Computed values

[r²SCAN] am-InGaZnO₄, In atom (bonded to 5 O and 1 H; to 5 O without the defect; 2.24 Å from the defect) at an O vacancy holding one H (charge -1; as H on metal; the missing O was bonded to 2 Ga and 1 Zn; nearest metals In at 2.0 Å, In at 2.1 Å, In at 2.4 Å, Ga at 2.8 Å and Ga at 3.5 Å) (remark: not checked against measurements; a learned potential made the glass; it may ionize in a larger cell; metals trap two of the electrons, and in HSE06 such forms are almost never as stable as charge +1; without the cell's charged background, about 0.2 eV higher per unit of positive charge; with the core hole its sign may differ): initial-state In 1s binding energy relative to the average for indium in the defect-free film = -0.06 eV, ΔEB(In 1s, initial state) with respect to the same site in the defect-free cell = -0.47 eV